DFT results

| compound | space group | theory | net magnetization [μB per atom] |
|---|---|---|---|
| Li<sub>2</sub>BaGeSe<sub>4</sub> | I-42m | r2SCAN+rVV10 | 0.00 |
| antipovite (Cu<sub>5</sub>O<sub>2</sub>(PO<sub>4</sub>)<sub>2</sub>) | - | r2SCAN+U | 0.00 |
| Ti<sub>6</sub>NbN<sub>7</sub> | R-3 | r²SCAN | 0.00 |
| ZnAl<sub>2</sub>SnAs<sub>4</sub> | I-4 | HSE06+D3 | 0.00 |
| CsAlTe2 | I-42d | r2SCAN+rVV10 | 0.00 |
| BeSiS3 | C2221 | rev-vdW-DF2 | 0.00 |
| La7Mg2N8 | P-3m1 | r²SCAN | 0.00 |
| LiPdGa | P3m1 | r²SCAN | 0.00 |
| MgGeN<sub>2</sub> | P-4m2 | r2SCAN+rVV10 | 0.00 |
| Rb<sub>2</sub>TlBaBi<sub>4</sub>O<sub>12</sub> | P4/mmm | r2SCAN+rVV10 | 0.00 |
| Cu<sub>2</sub>TiTe<sub>3</sub> | Imm2 | r2SCAN+rVV10 | 0.00 |
| SnNb<sub>2</sub>O<sub>6</sub> | C2/c | r2SCAN+rVV10 | 0.00 |
| GaAlTe<sub>5</sub> | I-4 | r2SCAN+rVV10 | 0.00 |
| Ir<sub>3</sub>B<sub>2</sub> | R-3c | r²SCAN | 0.00 |
| Ga5Al5BiSb7As2 | P1 | r²SCAN | 0.00 |
| TiGeO<sub>4</sub> | I-4 | HSE | 0.00 |